First-principles data

At the r²SCAN+rVV10 level, the band of the scissor of OH2 bonded to La (one mode per cell) at the reacting site before the step La-O-H* + HfCl4 → La-O-HfCl3* + HCl (earlier: LaCp3 binds at O-H and loses Cp as CpH, then H2O replaces the grafted group's Cp with OH, releasing CpH (twice)) on (101) surface of α-cristobalite SiO2 with 4.9 Q³ silanols/nm² (1.6 nm² cell) (remark: such values missed their lab check in r2SCAN+rVV10; other bonds also changed, which the equation doesn't show) shows a band position (harmonic approximation) of 1644 1/cm and a harmonic freq. (deuterated, H → D) of 1202 1/cm.
According to PBEsol, the band of the Si-H stretch of SiH bonded to three Si (2 modes per cell) beside the reacting site before the step PH3(g) → PH2* + H* (at two bonded surface atoms (bare Ge and bare Ge)) on otherwise H-terminated Si(110) (1.3 nm² cell) has an ω_harm (intensity-weighted mean) of 2078 1/cm.